{"compound": "In4TeSeS2", "space_group": "Cm, No. 8", "method": "PET-OMAD-S+D3(BJ) (machine-learned potential)", "remark": "without LO-TO splitting", "highest zone-center phonon frequency [cm-1]": 290}